DFT results

HSE06 hybrid DFT gives NbS in P-6m2 (+2.25% biaxial strain in the (0001) plane, other dimensions held) a density of states N(E) averaged over approximately E<sub>F</sub> ± 0.2 eV of 0.553 states/eV per atom, a mean Fermi velocity ⟨v<sub>F</sub>⟩ of 6.389 10⁵ m/s, a strain energy per atom of 20.24 meV per atom and a mean in-plane stress σ<sub>∥</sub> (positive = tensile) of 8.913 GPa.
WC predicts that V4Fe5Ge in P4/mmm has a density of states N(E) averaged over approximately E<sub>F</sub> ± 0.2 eV of 1.140 states/eV per atom, a DOS spin polarization near E<sub>F</sub> of 63.64 % and a largest atomic spin magnetic moment of 1.002 μ_B.
HSE06 hybrid DFT predicts that TaSi<sub>3</sub>C<sub>4</sub> in Amm2 (at 3 GPa) has a density of states N(E) averaged over approximately E<sub>F</sub> ± 0.2 eV of 0.181 states/eV per atom.
optB88-vdW predicts that TaW5Mo in Fmm2 has a density of states N(E) averaged over approximately E<sub>F</sub> ± 0.2 eV of 0.423 states/eV per atom.
DFT-LDA gives a two-dimensional (2D) nanosheet of HfS2Se2Ta (+1.2% in-plane biaxial strain) a density of states N(E) averaged over approximately E<sub>F</sub> ± 0.2 eV of 0.335 states/eV per atom, a strain energy per atom of 3.206 meV per atom and an average in-plane stress (tensile positive) of 1.216 N/m.
r²SCAN+SOC predicts that MgCrRh<sub>2</sub> in P4/mmm has a density of states N(E) averaged over approximately E<sub>F</sub> ± 0.2 eV of 0.739 states/eV per atom, a largest atomic spin magnetic moment of 2.696 μ_B and a maximum on-site orbital magnetic moment (absolute value) of 0.016 μ_B.
MS-PBEl predicts that HfTa<sub>3</sub>Zr<sub>4</sub> in Cmmm has a density of states N(E) averaged over approximately E<sub>F</sub> ± 0.2 eV of 1.489 states/eV per atom.
rSCAN predicts that Cu6SiGe in Pmm2 (-3% uniaxial strain along [100], other dimensions held) has a density of states N(E) averaged over approximately E<sub>F</sub> ± 0.2 eV of 0.258 states/eV per atom.
DFT (PBEsol) gives Ti2MnIr2PdAl2 in P-4m2 (+2.4% biaxial strain in the (001) plane, other dimensions held) a density of states N(E) averaged over approximately E<sub>F</sub> ± 0.2 eV of 0.365 states/eV per atom and a mean in-plane stress σ<sub>∥</sub> (positive = tensile) of 10.09 GPa.
DFT-LDA predicts that C (carbon) in I4/mmm has a density of states N(E) averaged over approximately E<sub>F</sub> ± 0.2 eV of 0.367 states/eV per atom and a mean Fermi velocity ⟨v<sub>F</sub>⟩ of 8.268 10⁵ m/s.
MS2 gives Ta3WC4 in Pm-3m a density of states N(E) averaged over approximately E<sub>F</sub> ± 0.2 eV of 0.339 states/eV per atom.
vdW-DF2 predicts that Zr<sub>2</sub>RuGe<sub>2</sub> in P4/mbm (+1% uniaxial strain along [110]) has a density of states N(E) averaged over approximately E<sub>F</sub> ± 0.2 eV of 0.344 states/eV per atom.
HSE06 hybrid DFT predicts that Hf4Mo in Fmmm has a density of states N(E) averaged over approximately E<sub>F</sub> ± 0.2 eV of 1.125 states/eV per atom and an E − E(R-3m) of 148.6 meV per atom.
DFT-LDA predicts that AgGa<sub>6</sub>Sn in P4/mmm has a density of states N(E) averaged over approximately E<sub>F</sub> ± 0.2 eV of 0.394 states/eV per atom.
PBEsol+D3(BJ) predicts that Sr<sub>4</sub>CaZn in P4/mmm (-2.4% biaxial strain in the (001) plane) has a density of states N(E) averaged over approximately E<sub>F</sub> ± 0.2 eV of 1.149 states/eV per atom.
r2SCAN meta-GGA predicts that WMo2Ge2Si4 in C2/m has a density of states N(E) averaged over approximately E<sub>F</sub> ± 0.2 eV of 0.078 states/eV per atom.
PBEsol+SOC gives PuPd in Pnma a density of states N(E) averaged over approximately E<sub>F</sub> ± 0.2 eV of 3.071 states/eV per atom, a largest atomic spin magnetic moment of 4.783 μ_B and a maximum on-site orbital magnetic moment (absolute value) of 2.788 μ_B.
SCAN gives HfSTe in P3m1 a density of states N(E) averaged over approximately E<sub>F</sub> ± 0.2 eV of 0.140 states/eV per atom.
optPBE-vdW predicts that BaPdBi<sub>2</sub> in Cmcm (on the lattice of BaNiBi2) has a density of states N(E) averaged over approximately E<sub>F</sub> ± 0.2 eV of 0.292 states/eV per atom.
vdW-DF-cx predicts that Ag<sub>7</sub>Cu in C2/m has a density of states N(E) averaged over approximately E<sub>F</sub> ± 0.2 eV of 0.256 states/eV per atom.
DFT (PBEsol) predicts that BaAgCuPb2 in P4/nmm has a density of states N(E) averaged over approximately E<sub>F</sub> ± 0.2 eV of 0.499 states/eV per atom.
DFT (PBEsol) gives Ag<sub>4</sub>Sn in C2/m (+3.6% biaxial strain in the (100) plane, other dimensions held) a density of states N(E) averaged over approximately E<sub>F</sub> ± 0.2 eV of 0.276 states/eV per atom, a strain energy per atom of 28.34 meV per atom and a mean in-plane stress σ<sub>∥</sub> (positive = tensile) of 6.393 GPa.
vdW-DF2 predicts that Hf<sub>4</sub>AuC<sub>2</sub>As in P-6m2 has a density of states N(E) averaged over approximately E<sub>F</sub> ± 0.2 eV of 0.443 states/eV per atom.
DFT (PBEsol) predicts that Cr<sub>3</sub>Pt<sub>5</sub> in P4/mmm (on the lattice of V3Pt5) has a density of states N(E) averaged over approximately E<sub>F</sub> ± 0.2 eV of 1.039 states/eV per atom, a DOS spin polarization near E<sub>F</sub> of 6.47 % and a largest atomic spin magnetic moment of 0.430 μ_B.